Computed values

Compound; Symmetry; Case; Method; net magnetic moment μ [Bohr magnetons per atom]
CrHfN₃Zr; P3m1; +1.5% [11̄00] uniaxial strain; HSE; 0.00